orthorhombic La₃Au₂Zn₃ [Cmcm] was studied in r2SCAN, where its Au-site Vzz equals 33.1 ×10²¹ V/m², its asymmetry parameter of the electric field gradient at Au equals 0.48, its absolute value of the nuclear quadrupole coupling constant of gold equals 438 MHz and its max. NQR freq. (Au) equals 227 MHz.
monoclinic CuP₂ [P2₁/c] (using the r²SCAN-relaxed structure) was studied in G₀W₀@r2SCAN, where its calculated minimum direct band gap equals 1.46 eV.
tetragonal SrAuGa₃ [I4mm] was studied in r2SCAN, where its absolute value of the nuclear quadrupole coupling constant of gold equals 122 MHz and its max. NQR freq. (Au) equals 60.9 MHz.
Within r2SCAN with HSE06 band edges, interstitial potassium (Kᵢ) in tetragonal KNa₂O(OH) [I4mm] (at the allowed chemical potentials that minimize its formation energy) is found to have a defect formation energy ΔHD,q (q = +1, EF = EV) of -0.87 eV and a defect formation energy ΔHD,q (q = 0, EF = EV) of 2.93 eV.
tetragonal Ni₁₂Al₃Ge [P4/mmm] was studied in r2SCAN + SOC, where its magneto-crystalline anisotropy energy density K_MCA equals 0.022 MJ/m³ and its magnetic anisotropy ΔE equals 0.0022 meV per magnetic atom.
The 193Ir Mössbauer spectrum of Sr2MgIr2 [Immm] was studied in r2SCAN, where its Mössbauer quadrupole splitting of iridium equals -2.70 mm/s, its Ir-site Vzz equals -16.4 ×10²¹ V/m² and its asymmetry parameter of the electric field gradient at Ir equals 0.64.
triclinic C₂₆H₄₂Si₂ [P-1] was studied in r2SCAN+rVV10, where its average C Bader charge equals -0.20 e.
orthorhombic BaLaAuTe₃ [Cmcm] was studied in HSE06 + SOC, where its thermopower S (undoped, a direction, 600 K) equals 28 μV K⁻¹.
Within r2SCAN, tetragonal Mg₂RuIr₅B₂ [P4/mbm] is found to have an asymmetry parameter of the electric field gradient at B of 0.09.
A neutral Hf vacancy in Ba2Hf7O16 [R-3] (site 18f at 0.0 0.37 0.88, Hf-rich) was studied in r2SCAN, where its unrelaxed defect formation energy equals 18.54 eV and its net magnetic moment change Δμ equals 2 Bohr magnetons.
orthorhombic NiPt₂B [Pnma] was studied in r2SCAN, where its Ni-site Vzz equals 1.52 ×10²¹ V/m², its asymmetry parameter of the electric field gradient at Ni equals 0.18, its absolute value of the nuclear quadrupole coupling constant of nickel equals 5.94 MHz, its max. NQR freq. (Ni) equals 2.98 MHz, its Pt-site Vzz equals -8.04 ×10²¹ V/m² and its asymmetry parameter of the electric field gradient at Pt equals 0.62.
Within r2SCAN+U, a random solid solution of Ni₀.₃₇₅Mg₀.₆₂₅WO₄ [P2/c] is found to have an energy of mixing of 0.6 meV/atom and a net spin magnetization of 0.00 μB/atom.
Within r2SCAN, Au-197 Moessbauer spectrometry of monoclinic AuSc₄TeSe₂ [P2/m] is found to have a Mössbauer quadrupole splitting of gold of -3.03 mm/s, an Au-site Vzz of -27.2 ×10²¹ V/m² and an asymmetry parameter of the electric field gradient at Au of 0.55.
orthorhombic Cr₂Pd₆Pt [Fmmm] was studied in r2SCAN + SOC, where its magneto-crystalline anisotropy energy density K_MCA equals 1.03 MJ/m³ and its magnetic anisotropy ΔE equals 0.43 meV per magnetic atom.
trigonal Mn₂Os(CN)₆ [P-31m] was studied in r2SCAN, where its Mn-site Vzz equals 0.139 ×10²¹ V/m², its absolute value of the nuclear quadrupole coupling constant of manganese equals 1.11 MHz, its max. NQR freq. (Mn) equals 0.332 MHz, its Os-site Vzz equals -9.23 ×10²¹ V/m² and its asymmetry parameter of the electric field gradient at Os equals 0.00.
triclinic SrLaTa₂O₃N₃ [P1] was studied in HSE06 + SOC, where its intrinsic conductivity per unit relaxation time (σ/τ) along the best-conducting principal axis at T = 900 K equals 5.4e-05 ×10¹⁸ per Ω m s, its undoped σ/τ along the second-best conducting axis at 900 K equals 2.7e-05 ×10¹⁸ per Ω m s and its undoped σ/τ along the least conducting axis at 900 K equals 2.2e-05 ×10¹⁸ per Ω m s.
Within r2SCAN+U shifted to the HSE06 gap, Ti2O2F3 [Cc] is found to have an optical birefringence (λ → ∞) of 0.290 and a birefringence value (Δn) at λ = 589 nm of 0.329.
Hydrogen in an interstitial position (Hᵢ) in tetragonal TiSn₂O₄ [P4₂/mbc] (at the allowed chemical potentials that minimize its formation energy) was studied in r2SCAN with HSE06 band edges, where its defect formation energy ΔHD,q (q = +1, EF = EV) equals -0.02 eV.
tetragonal MgAu₂Zn [P4/mmm] was studied in r2SCAN, where its absolute value of the nuclear quadrupole coupling constant of gold equals 69.3 MHz and its max. NQR freq. (Au) equals 38.5 MHz.
TiO₁.₄₅N₀.₃₆ deposited on ML MoSe₂ was studied in r2SCAN (remark: a learned potential made the glass; this method failed its lab check), where its insulator mass density ρ equals 3.529 g cm⁻³ and its gate dielectric optical permittivity ε_opt equals 5.671.
monoclinic AuGaS₂ [Cc] was studied in r2SCAN, where its Au RMS displacement per axis at 0 K equals 0.040 Å, its Ga RMS displacement per axis at 0 K equals 0.045 Å and its S RMS displacement per axis at 0 K equals 0.052 Å.
Within r2SCAN+rVV10, Ba3Ni [Cmmm] is found to have a net magnetic moment μ of 0.00 μB/atom.
Within r2SCAN+rVV10 shifted to the HSE06 gap, triclinic C₁₃H₁₃N₃O₃ [P-1] is found to have an absorption coefficient at 589 nm from direct transitions of 7.3 per μm.
A titanium atom occupying a niobium lattice site (Ti_{Nb}) in orthorhombic Mg₃Nb₂O₈ [Cmce] (at the allowed chemical potentials that minimize its formation energy) was studied in r2SCAN with HSE06 band edges, where its defect formation energy ΔHD,q (q = +2, EF = EV) equals 0.71 eV, its defect formation energy ΔHD,q (q = 0, EF = EV) equals 1.60 eV and its defect formation energy ΔHD,q (q = -1, EF = EV) equals 3.34 eV.